With PBEsol, we obtain for the (11-20) surface of ZrHf2N2 (R3m) (11.2 Å film) a vacuum work function of 3.44 eV. Calculations on a neutral vacancy on the Ta sublattice (site 3 of 3) in V2TiTa3C6 (P3m1) (48-atom cell, from the pure elements) with BLYP (remark: doubtful: it includes the strain energy of another functional's geometry) yield an E_f of 2.68 eV. With r2SCAN, we obtain for a thin film exposing the (001) face of MoTa4 (about 8 Å thick ({100} on the underlying cubic axes), with Zr for the outermost Ta) a vacuum work function of 3.54 eV. With r2SCAN+D3(BJ)-ATM, we obtain for the (10-10) surface of La6InSn2 (P-62m) (22.6 Å film) a DOS within ~0.2 eV of E_F of 1.305 states/eV per atom. With r2SCAN+D3(BJ)-ATM, we obtain for F substituting for O (2-fold site) in WInO4 (P21/c) (1 in 16) (remark: doubtful: it includes the strain energy of another functional's geometry) a substitution energy of 0.59 eV. With SG4, we obtain for the (001) surface of PtLaGe2 (Cmcm) (4.4 Å film) a vacuum work function of 3.87 eV. Calculations on a neutral interstitial B atom in Ga6Sr (P4/mmm) (28-atom cell, Ga-rich) with vdW-DF2 (remark: doubtful: it includes the strain energy of another functional's geometry) yield an E_f of 3.97 eV. Calculations on the (100) surface of Ti2ZrGeO8 (Cmm2) (9.7 Å film) with HISS yield an EA of 5.50 eV. Calculations on a Te-for-Se substitution in cubic zinc selenide (1 in 16) with MACE-MPA-0+D3(BJ) (machine-learned potential) yield a substitution energy of 0.79 eV. With MACE-MPA-0 (machine-learned potential), we obtain for the (100) surface of CuZrSi2 (P4/nmm) (5.5 Å film) a surface energy per unit area of 1.83 J/m^2. With r2SCAN+D3(BJ), we obtain for Nb4SeS (Imma) a V/N of 18.0 Å³ per atom. With HISS, we obtain for the (0001) surface of Pd6Ca2Si (R-3m) (10.1 Å film) a DOS within ~0.2 eV of E_F of 0.231 states/eV per atom. Calculations on a Br-for-S substitution (next to 1 Pb, 3 Rb and 2 Th) in PbThRb2S4 (P2/m) (6.25% Br) with r2SCAN yield a lattice parameter along the a axis of 7.482 angstrom, a lattice constant b of 4.278 angstrom, a c-axis lattice parameter of 8.020 angstrom, an avg. dopant–NN distance (6 neighbors) of 3.274 angstrom and a volumetric strain based on volume per atom of 0.742 %. Calculations on SnAu2Ba2As (P-6m2) with PBEsol yield a lowest zone-center optical phonon frequency (negative if imaginary) of 41.52 cm⁻¹. With BEEF-vdW, we obtain for a neutral Ni vacancy in Zr2Fe3Ni (P63/mmc) (36-atom cell) (remark: doubtful) a DOS within ~0.4 eV of E_F of 0.981 states/eV per atom, a total magnetization of the cell of 0.000 μ_B and a largest local magnetic moment (spin contribution) of 1.609 μ_B. With BEEF-vdW, we obtain for F substituting for C in Mo2GaC MAX phase (P63/mmc) (1 in 8) a DOS within ~0.4 eV of E_F of 0.610 states/eV per atom. With r2SCAN, we obtain for N substituting for O in Ba2TiSnO6 (Fm-3m) (1 in 24) a lattice parameter along the a axis of 8.147 angstrom, an avg. dopant–NN distance (2 neighbors) of 2.048 angstrom and a volumetric strain based on volume per atom of 0.552 %. Calculations on the (11-20) surface of SnCaLi (P-6m2) (4.9 Å film) with r2SCAN yield a surface energy per unit area of 0.74 J/m^2. Calculations on a neutral vacancy on the H sublattice in CrNaK2H6 (Fm-3m) (30-atom cell) with PBEsol+DMFT yield a max. long-lived d moment (PM state) of 3.950 μ_B and a largest unscreened (instantaneous) d-shell local moment of 4.056 μ_B. With PET-OMat-S (machine-learned potential), we obtain for VFe2S4 (Cm) a V/N of 13.9 Å³ per atom. Calculations on a Si-for-C substitution (next to 5 Hf and 1 Mo) in MoHf3C4 (P-1) (1 in 16) with PBEsol yield a substitution energy of 3.08 eV. With PBEsol, we obtain for a thin film exposing the (001) face of CdCa2O3 (about 10 Å thick ({110} on the underlying cubic axes), with Sr for the outermost Ca) an ionization potential (IP) of 2.77 eV. Calculations on SrNiGe2 (Cmmm) with HSE06 (remark: doubtful: it includes the strain energy of another functional's geometry) yield a formation energy per atom of -0.49 eV per atom. Calculations on TaSc10Ge5 (C2/m) (close pair) with HISS yield a DOS within ~0.4 eV of E_F of 0.517 states/eV per atom. Calculations on the (110) surface of CuCo3 (P4/mmm) (7.0 Å film) with r2SCAN yield a DOS within ~0.2 eV of E_F of 0.741 states/eV per atom, a spin polarization near the Fermi level of -68.56 % and a largest local magnetic moment (spin contribution) of 1.979 μ_B. Calculations on Re3Ta3S11Cl (P1) (close pair) with HSE06+D3(BJ) (remark: doubtful: it includes the strain energy of another functional's geometry) yield an E(pair) − E(isolated defects) of 0.497 eV. With SevenNet-0 (machine-learned potential), we obtain for Al6CuNiPt2 (Cm) a formation energy per atom of -0.72 eV per atom. Calculations on a 2D sheet of Sn2Ge2S3Se5 (Pm) (3 layers) with r2SCAN+D3(BJ) yield a cleaving energy of 0.32 J/m^2. Calculations on a Ce-for-Hf substitution in hafnium oxide (HfO2) (P42/nmc) (1 in 8) with r2SCAN+rVV10 (remark: doubtful: it includes the strain energy of another functional's geometry) yield a substitution energy of 0.86 eV. With HSE06, we obtain for a Cs-for-K substitution in Mg2KRbH6 (P4/mmm) (1 in 4) (remark: doubtful: it includes the strain energy of another functional's geometry) a substitution energy of 0.49 eV. With r2SCAN, we obtain for a neutral Fe interstitial in Ba3Fe3Si2TaO14 (P321) (46-atom cell) (remark: not the ground state) a total magnetization of the cell of 32 μ_B and a largest local magnetic moment (spin contribution) of 3.883 μ_B. With HSE06, we obtain for the (110) surface of CuAg7 (P4/mmm) (8.1 Å film) a vacuum work function of 3.92 eV.